a single phosphorus adatom on a bare RuAl(110) surface was studied in r2SCAN+rVV10 (remark: not checked against measurements; the program warned about an electronic state; the slab's magnetism may be an artefact), where its adsorption energy from the free atom (negative if bound) equals -5.557 eV. an isolated Ni adatom on Mo(110) under 3% biaxial tensile strain was studied in r2SCAN+rVV10 (remark: this method missed its lab check on metal adatoms), where its adsorption energy from the free atom (negative if bound) equals -4.497 eV. a single boron atom on the (110) face of tungsten was studied in r2SCAN+rVV10 (remark: not checked against measurements), where its adsorption energy from the free atom (negative if bound) equals -6.626 eV. a single titanium adatom on ruthenium (0001) subjected to 1.5% in-plane biaxial compression was studied in r2SCAN+rVV10 (remark: this method missed its lab check on metal adatoms), where its adsorption energy from the free atom (negative if bound) equals -5.804 eV. Within GGA-PBEsol, an isolated W adatom on Cu(110) under 3% biaxial tensile strain (remark: the same calculation in r2SCAN+rVV10 missed its lab check on metal adatoms; the adatom is metastable, as it's lower once it enters or rearranges the surface; functionals disagree on its spin) is found to have an adsorption energy from the free atom (negative if bound) of -4.892 eV. Within GGA-PBEsol, a single Re adatom on monolayer MoTe2 (remark: the same calculation in r2SCAN+rVV10 missed its lab check on metal adatoms; the adatom is metastable, as it's lower once it enters or rearranges the surface) is found to have an adsorption energy from the free atom (negative if bound) of -2.061 eV. a single phosphorus atom on the (100) face of nickel was studied in RPBE (remark: not checked against measurements), where its adsorption energy from the free atom (negative if bound) equals -5.282 eV. a single Al adatom on Ir(111) under 3% of biaxial compression was studied in r2SCAN+rVV10 (remark: this method missed its lab check on metal adatoms), where its adsorption energy from the free atom (negative if bound) equals -4.468 eV. Within r2SCAN+rVV10, Pd₁ on the siloxane-bridged α-quartz SiO2(0001) surface (remark: this method missed its lab check on metal adatoms) is found to have an adsorption energy from the free atom (negative if bound) of -0.575 eV. Within rev-vdW-DF2, a single nickel adatom on a bare MgO(100) surface (remark: the same calculation in r2SCAN+rVV10 missed its lab check on metal adatoms; the program warned about an electronic state) is found to have an adsorption energy from the free atom (negative if bound) of -1.804 eV. Within RPBE, a single yttrium atom on the (100) face of platinum (remark: the same calculation in r2SCAN+rVV10 missed its lab check on metal adatoms) is found to have an adsorption energy from the free atom (negative if bound) of -7.210 eV. a single Ag adatom on monolayer 1T-HfSe2 was studied in rev-vdW-DF2 (remark: the same calculation in r2SCAN+rVV10 missed its lab check on metal adatoms), where its adsorption energy from the free atom (negative if bound) equals -1.354 eV. Within rev-vdW-DF2, a single Ge adatom on bare GaAs(110) (remark: not checked against measurements) is found to have an adsorption energy from the free atom (negative if bound) of -2.743 eV. the Rh adatom on single-layer 1T-SnS2 was studied in r2SCAN+rVV10 (remark: this method missed its lab check on metal adatoms), where its adsorption energy from the free atom (negative if bound) equals -4.638 eV. Within GGA-PBEsol, an isolated palladium atom adsorbed on pristine monoclinic HfO2(-111) (remark: the same calculation in r2SCAN+rVV10 missed its lab check on metal adatoms) is found to have an adsorption energy from the free atom (negative if bound) of -2.310 eV. Within GGA-PBEsol, a single Re atom adsorbed on monolayer MoS2 (remark: the same calculation in r2SCAN+rVV10 missed its lab check on metal adatoms; the adatom is metastable, as it's lower once it enters or rearranges the surface) is found to have an adsorption energy from the free atom (negative if bound) of -2.829 eV. Within RPBE, a single Sb adatom on Al(100) (remark: not checked against measurements) is found to have an adsorption energy from the free atom (negative if bound) of -3.216 eV. Within GGA-PBEsol, a single zinc adatom on a bare AlN(10-10) surface (remark: the same calculation in r2SCAN+rVV10 missed its lab check on metal adatoms) is found to have an adsorption energy from the free atom (negative if bound) of -0.967 eV. Within rev-vdW-DF2, a single tungsten adatom on a bare TaC(100) surface (remark: the same calculation in r2SCAN+rVV10 missed its lab check on metal adatoms) is found to have an adsorption energy from the free atom (negative if bound) of -4.984 eV. a single Pt adatom on Ti(0001) under 3% of biaxial tension was studied in GGA-PBEsol (remark: the same calculation in r2SCAN+rVV10 missed its lab check on metal adatoms), where its adsorption energy from the free atom (negative if bound) equals -7.906 eV. Within rev-vdW-DF2, a single Mg adatom on bare CoSi2(111), ending in a Si-Co-Si trilayer (remark: the same calculation in r2SCAN+rVV10 missed its lab check on metal adatoms) is found to have an adsorption energy from the free atom (negative if bound) of -2.488 eV. Within rev-vdW-DF2, an isolated Bi adatom on the clean (001) surface of tetragonal β-Mo2N-type W2N (remark: the same calculation in r2SCAN+rVV10 missed its lab check on metal adatoms; the surface is metastable, as it has a lower form) is found to have an adsorption energy from the free atom (negative if bound) of -4.600 eV. a single germanium atom on the (0001) face of zirconium was studied in RPBE (remark: not checked against measurements; the program warned about an electronic state; the slab's magnetism may be an artefact), where its adsorption energy from the free atom (negative if bound) equals -4.120 eV. Within RPBE, an isolated Al adatom on Co(0001) under 3% biaxial tensile strain (remark: the same calculation in r2SCAN+rVV10 missed its lab check on metal adatoms) is found to have an adsorption energy from the free atom (negative if bound) of -3.175 eV.